Simulation summary

compound; symmetry; case; functional; remark; result
WCl6 + (CH3)2NNH2 reaction WCl6(g) + 2 (CH3)2NNH2(g) → W(s) + 2 CH3NCH2(g) + N2(g) + 6 HCl(g); -; -; ωB97M(2) with measured sublimation enthalpies; the same calculation in ωB97M-V missed its lab check; change in enthalpy on reaction, ΔH, at 298 K 0.39 eV
a-GaZnO (Ga:Zn = 1:2); -; "Ga atom (bonded to 4 O; 3.73 Å from the defect) at an O vacancy holding one H (charge +1; as H on metal; the missing O was bonded to 1 Ga and 3 Zn; nearest metals Zn at 1.8 Å, Zn at 1.9 Å, Zn at 2.8 Å, Ga at 3.0 Å and Zn at 3.2 Å)"; r2SCAN; "not checked against measurements; a learned potential made the glass; includes a lasting rearrangement of the glass; without the cell's charged background, about 0.2 eV higher per unit of positive charge; with the core hole its sign may differ"; "initial-state ΔBE(Ga 1s) vs. the Ga mean in the defect-free film -0.30 eV; initial-state gallium 1s core-electron binding energy minus that of the same atom without the defect 0.01 eV"
amorphous In-Ga-Zn oxide (In:Ga:Zn = 3:2:1); -; "O atom (neighbours In at 2.08 Å (which has 5 O), In at 2.16 Å (5 O), In at 2.34 Å (6 O); 2.19 Å from the defect) at an O vacancy holding two H (charge 0; as two H on metals; the missing O was bonded to 2 In, 1 Ga and 1 Zn; nearest metals Zn at 1.7 Å, Ga at 2.0 Å, In at 2.8 Å, In at 2.8 Å and In at 3.2 Å)"; HSE06 on r2SCAN geometries; "such values missed their lab check; a learned potential made the glass; includes a lasting rearrangement of the glass"; "nuclear quadrupole coupling constant C_Q of ¹⁷O 4.74 MHz; EFG asymmetry parameter η 0.89"
beta-Si3N4; P63/m; B on Si's site next to Si on N's site, charge +1, spin 1/2, on the N site with 3 Si at a mean 1.73 Å, about C1 symmetry, nucleus: Si with 1 N at 1.94 Å, 1 B at 2.17 Å and 2 Si at 2.21 Å, part of the defect and with the most spin; HSE06; -; "spin density integrated over the atom's Voronoi cell 0.347 electrons; site-projected net spin of s character (PAW sphere) 0.032 electrons; site-projected net spin of p character (PAW sphere) 0.179 electrons; d-orbital spin population in the atom's PAW sphere 0.005 electrons"
second transition state in the aqueous cleavage of the Si-Si bond of Si(OH)3-SiH2PH2 (a cluster model of phosphorus-doped silicon) by HF2⁻; -; "3 further explicit waters, etchant at 1 mol/L, associative path; at this point: Si-Si breaks"; B3LYP-D4/C-PCM; -; "length of the Si–Si bond to the leaving group 3.122 Å; imaginary frequency (absolute value) 122 1/cm"
amorphous 2:3:1 indium-gallium-zinc oxide; -; O atom (neighbours Ga at 1.80 Å (which has 4 O), Ga at 1.89 Å (4 O), Zn at 2.14 Å (5 O)), quenched, defect-free, sample ID 7; LAK ΔSCF on r2SCAN geometries; "not checked against measurements; a learned potential made the glass"; O 1s XPS binding energy shift vs. the mean over O atoms in the defect-free film -0.44 eV
amorphous In-Ga oxide (In:Ga = 2:1); -; "O atom (bonded to 3 In and 1 Ga; to 2 In and 1 Ga without the defect; 2.85 Å from the defect) at interstitial H (charge -1; as H on metal; nearest metals In at 1.8 Å, Ga at 2.5 Å, Ga at 2.8 Å, Ga at 2.9 Å and Ga at 3.0 Å)"; r2SCAN; "not checked against measurements; a learned potential made the glass; usually not the lowest form at this charge; includes a lasting rearrangement of the glass; without the cell's charged background, about 0.2 eV higher per unit of positive charge; with the core hole its sign may differ"; "initial-state ΔBE(O 1s) vs. the O mean in the defect-free film 0.72 eV; initial-state oxygen 1s core-electron binding energy minus that of the same atom without the defect 0.16 eV"
gas-phase protolysis ScCp2Cl + CH3OH → Sc(CH3O)CpCl + CpH; -; -; ωB97X-D3(BJ); -; "length of the first reactant's scandium–carbon bond undergoing reaction 2.44 Å; Sc-C Mayer BO (reacting bond, reactant 1) 1.82; atomic charge of Sc in the first reactant from Hirshfeld population analysis 0.44 e; d(H–O) of the reacting bond in the second reactant 0.96 Å; Mayer's bond order for the reacting hydrogen-oxygen bond in the second-listed reactant 0.98"